Calculated properties

At the r²SCAN+rVV10 level, C$_{12}$H$_{12}$N$_2$O$_2$ in P2$_1$/c shows a B/G of 1.98, a longitudinal wave velocity of 4.04 km s⁻¹, a speed of sound (transverse waves) of 2.22 km s⁻¹, a mean sound speed of 2.48 km s⁻¹, a Θ$_D$ of 362 K and a minimum lattice thermal conductivity κ$_{min}$ of 1.1 W/(m·K).
According to r²SCAN+U, F6 Fe1 Ti1 in C2 has a number of electrons in occupied 3d states per Fe atom of 6.1, a barycentre of the filled part of the Fe 3d band referenced to the valence band edge E$_v$ of -3.38 eV, a number of electrons in occupied 3d states per Ti atom of 1.7, a barycentre of the filled part of the Ti 3d band referenced to the valence band edge E$_v$ of -6.36 eV, a number of electrons in occupied 2p states per F atom of 5.6 and a barycentre of the filled part of the F 2p band referenced to the valence band edge E$_v$ of -5.29 eV.
According to r²SCAN+rVV10, As3 P1 Se3 Y8 in R-3m has a number of electrons in occupied 4d states per Y atom of 2.1, a number of electrons in occupied 4s states per As atom of 1.5, a centre of gravity of the occupied As 4s states with respect to the Fermi energy of -11.37 eV, a number of electrons in occupied 4p states per As atom of 3.9, a centre of gravity of the occupied As 4p states with respect to the Fermi energy of -3.23 eV and a number of electrons in occupied 3p states per P atom of 3.9.
At the r²SCAN level, Cr1 Mn2 Ru1 in Fm-3m shows a minimum chromium–manganese bond distance d$_{min}$ of 2.61 angstrom and a minimum manganese–ruthenium bond distance d$_{min}$ of 2.61 angstrom.
At the r²SCAN+rVV10 level, In1 La5 Te4 in I4/m shows a CIELAB lightness L* of 63, a redness (a*) of 3, a CIELAB b* (+ yellow, − blue) of 17 and a colour coordinate C* (CIELAB) of 17.
According to r²SCAN, Pt6Al2B in Fm-3m has a minimum platinum–boron bond distance d$_{min}$ of 2.06 angstrom and a minimum platinum–aluminum bond distance d$_{min}$ of 2.84 angstrom.
At the r²SCAN level, Co2 Ir1 V1 in P4/mmm shows a NN Co–Co separation of 2.56 angstrom and a minimum vanadium–iridium bond distance d$_{min}$ of 2.56 angstrom.
According to r²SCAN, Cd2 O6 Rb3 Sb1 in C2/m has a minimum antimony–oxygen bond distance d$_{min}$ of 2.04 angstrom, a minimum cadmium–oxygen bond distance d$_{min}$ of 2.35 angstrom and a minimum rubidium–oxygen bond distance d$_{min}$ of 2.77 angstrom.
At the r²SCAN+rVV10 level, Na3Y3PaSe8 in R-3m shows a V$_{zz}$ at the Na nucleus of -0.082 ×10²¹ V/m², a Na-site field-gradient asymmetry parameter of 0.22, an absolute value of eQV_zz/h at the sodium nucleus of 0.207 MHz, a highest nuclear quadrupole resonance frequency of sodium of 0.104 MHz, a V$_{zz}$ at the Y nucleus of 1.05 ×10²¹ V/m² and an Y-site field-gradient asymmetry parameter of 0.51.
At the r²SCAN level, Ag1 Ce2 Li3 S6 in C2/m shows a barycentre of the filled part of the S 3p band referenced to the valence band edge E$_v$ of -2.51 eV.
At the r²SCAN level, Fe2 Ir1 Pt1 in P4/mmm shows a maximum ρλ over the transport axes of 18.1 ×10⁻¹⁶ Ω m².
According to r²SCAN, Fe3CoSi4 in R3 has a heat of formation of -0.34 eV/atom.
At the HSE level, Ba3Cu2O4F2 in I4/mmm shows a calculated direct band gap of 3.31 eV.
At the r²SCAN shifted to the HSE06 gap with spin–orbit coupling level, Cs1 I6 K5 in C2/m shows a refractive index in the long-wavelength limit of 1.72, an electronic dielectric constant of 2.96, a 589 nm refractive index of 1.76, a birefringence Δn at long wavelengths of 0.000, a birefringence Δn at 589 nm of 0.000 and a reciprocal dispersive power of 26.
According to r²SCAN, WCoNi2 in Cmcm has an avg. Bader charge (W) of 0.80 e, an avg. Bader charge (Co) of -0.20 e and an avg. Bader charge (Ni) of -0.30 e.
At the r²SCAN+rVV10 level, RbPtH2Cl8 in P-1 shows a μ_Pt of 0.09 μ_B.